Compound	Case	Theory	Re–Cl separation for the bond that undergoes scission in the reaction [Å]	Re-Cl Mayer bond order (bond broken by the reaction)	Si–N separation for the bond that undergoes scission in the reaction [Å]	Si-N Mayer bond order (bond broken by the reaction)	Re-N internuclear distance for the bond formed in going from reactants to products [Å]	Mayer bond order (MBO) of the Re–N bond created during the reaction
entrance-channel complex of the gas-phase ReCl$_{5}$ + SiH$_{3}$N(CH$_{3}$)$_{2}$ → Re(N(CH$_{3}$)$_{2}$)Cl$_{4}$ + SiH$_{3}$Cl exchange reaction	S = 1	ωB97X-D3(BJ)	2.30	1.02	1.81	0.85	2.29	0.42